## CoHC5O4 [C2/m, monoclinic]
DFT (r2SCAN) results
computed minimum vertical gap between the valence and conduction bands: 1.14 eV